DFT results

With rev-vdW-DF2, we obtain for CN adlayer on the Ni(111) surface (0.85 nm² cell) (remark: the surface itself rearranges; at best metastable in rev-vdW-DF2) a work function (10.6 per nm²) of 8.25 eV and a mean Bader charge per adsorbate (10.6 per nm²) of -0.50 e.

Calculations on an inhibitor layer of methanethiol (bound by MeSH → CH3S* + ½ H2) on clean (110) surface of tungsten (1.48 nm² cell, 0.7 molecules per nm²) with r2SCAN+rVV10 (remark: its electronic state is in doubt) yield a work function of 4.38 eV.

Calculations on an adlayer of Cp on Rh(211) (1.07 nm² cell) with rev-vdW-DF2 yield a work function (0.9 per nm²) of 4.51 eV, a mean Bader charge per adsorbate (0.9 per nm²) of -0.14 e, a work function (1.9 per nm²) of 4.09 eV, a mean Bader charge per adsorbate (1.9 per nm²) of -0.20 e, a work function (2.8 per nm²) of 3.91 eV and a mean Bader charge per adsorbate (2.8 per nm²) of -0.23 e.

With r2SCAN+rVV10, we obtain for Zr adatom on freestanding N-doped divacancy graphene with 4 N atoms substituted at the vacancy edge (where it lands, in a periodic sheet of 70 atoms) a work function (on the atom's side) of 3.66 eV.